* AlNa$_{2}$K$_{3}$Ge$_{2}$S$_{8}$ in P$\bar{1}$: r2SCAN meta-GGA E$_{form}$ -1.13 eV atom⁻¹
* Li$_{4}$H in R$\bar{3}$m: r2SCAN meta-GGA E$_{form}$ -0.14 eV atom⁻¹
* SnTi$_{2}$CaO$_{6}$ in P2$_{1}$/m: r2SCAN meta-GGA E$_{form}$ -2.90 eV atom⁻¹
* ordered Mg$_{0.5}$Zn$_{0.5}$S in I$\bar{4}$2d: r2SCAN meta-GGA E$_{form}$ -1.30 eV atom⁻¹
* Os4AlSi3 in R3: r2SCAN meta-GGA E$_{form}$ -0.39 eV atom⁻¹
* antiperovskite Mg$_{3}$PN: r2SCAN meta-GGA E$_{form}$ -0.88 eV atom⁻¹
* HgCdP4 in Pc: r²SCAN+rVV10 E$_{form}$ -0.09 eV atom⁻¹
* CdBaSbF in P4/nmm: r²SCAN+rVV10 E$_{form}$ -2.05 eV atom⁻¹
* Fe$_{3}$Ge$_{4}$Sb$_{3}$ in Im$\bar{3}$m: r2SCAN meta-GGA E$_{form}$ 0.22 eV atom⁻¹
* Pb$_{5}$Ca in Cmmm: r2SCAN meta-GGA E$_{form}$ -0.24 eV atom⁻¹
* Ca$_{7}$Si$_{2}$Bi$_{2}$ in R$\bar{3}$m: r2SCAN meta-GGA E$_{form}$ -0.76 eV atom⁻¹
* Ta$_{4}$O in I4/mmm: DFT (PBEsol) E$_{form}$ -0.74 eV atom⁻¹
* V$_{3}$Nb$_{2}$Ge in P6$_{3}$/mmc: r2SCAN meta-GGA E$_{form}$ -0.28 eV atom⁻¹
* La2O2Te in I4/mmm: r²SCAN+rVV10 E$_{form}$ -3.34 eV atom⁻¹
* Mg$_{6}$LuKS$_{8}$ in R$\bar{3}$m: HSE06 hybrid DFT E$_{form}$ -1.68 eV atom⁻¹
* ZnN4H8Cl2 in C2/m: r²SCAN+rVV10 E$_{form}$ -0.49 eV atom⁻¹